First-principles data

Calculations on an orthorhombic (Pca2_1) Hf0.5Zr0.5O2(001) ferroelectric capacitor with W(110) electrodes at zero bias (8 cation planes thick, ordered alloy, bcc W strained to fit the film, abrupt single-domain model, polarization counted from cubic fluorite, with 1/6 O removed for each outermost cation at its top interface, polarized toward the top interface, at the interface that the polarization points toward) with r²SCAN+rVV10 (remark: not checked against measurements) yield an areal density of contacts between hafnium in the film and tungsten in the electrode of 15.1 per nm², a shortest distance from a film hafnium atom to an electrode tungsten atom of 2.79 Å and an average length of interfacial contacts between Hf atoms of the film and W atoms of the electrode of 3.27 Å.